compound & system & method & remark & result \\
\hline
hydroxyl-covered monoclinic HfO$_{2}$($\bar{1}$11) with OH densities of 2.3 nm⁻² (terminal) and 2.3 nm⁻² (bridging) & C atom (in C4H12N2Sn; bonded to 3 H and N; one of 4 alike) of the adsorbed product of the step O-H* + O-Sn(NMe2)3* → (O)2Sn(NMe2)2* + HNMe2 (earlier: Sn(NMe2)4 binds at O-H and loses NMe2 as HNMe2), coverage 0.76 per nm² & r2SCAN ΔSCF on r2SCAN+rVV10 geometries & not checked against measurements; the product may have lower forms & C 1s BE shift vs. C bonded to 3 H and N in Sn(NMe2)4(g) -0.40 eV; initial-state component of the C 1s chemical shift with respect to C with one N and 3 H neighbours in tetrakis(dimethylamido)tin(IV) vapour 0.76 eV; core-hole screening contribution to the carbon 1s shift relative to C bonded to 3 H and N in gaseous Sn(NMe2)4 -1.16 eV \\
(101)-oriented α-cristobalite SiO$_{2}$ with a single-silanol surface concentration of 4.9 × 10¹⁴ cm⁻² & C atom (in C6H16HfN2; bonded to 3 H and N; one of 2 alike) of the adsorbed product of the step O-Hf(NEtMe)3* + H → O-Hf(NEtMe)2* + HNEtMe (earlier: Hf(NEtMe)4 binds at O-H and loses NEtMe as HNEtMe), coverage 0.61 per nm² & HSE06 ΔSCF on r2SCAN+rVV10 geometries & not checked against measurements; the product may have lower forms & C 1s CLS referenced to C bonded to 3 H and N in free Hf(NMeEt)4, average of 4 like atoms 0.08 eV \\
m-zirconium oxide & O-site C neighboring Zr-site Ca, charge -2, on the O site with 3 Zr at 2.05 to 2.16 Å, atom: C with 1 O at 1.54 Å and 3 Zr at 2.18 to 2.38 Å, part of the defect & HSE06 ΔSCF on r2SCAN geometries & such values missed their lab check & C 1s XPS chemical shift vs. interstitial C (q = +4) -10.30 eV \\
hydroxylated α-Al$_{2}$O$_{3}$(0001) termination with 15.3 μ-OH/nm² & C atom (in C2H5Al; bonded to 3 H and Al) of the adsorbed product of the step O-AlMe2* + O → O-AlMe(CH2)* + OH (earlier: AlMe3 monomer binds at O-H and loses Me as CH4), coverage 0.73 per nm² & r2SCAN ΔSCF on r2SCAN+rVV10 geometries & not checked against measurements; the product may have lower forms & C 1s XPS chemical shift vs. gas-phase Al(CH3)3 (its C bonded to 3 H and Al) -1.86 eV; C 1s BE shift (initial-state only, vs. C bound to 3 H and Al in Me3Al gas) -0.91 eV; C 1s CLS final-state contribution (ref. C bonded to 3 H and Al, gaseous TMA) -0.95 eV \\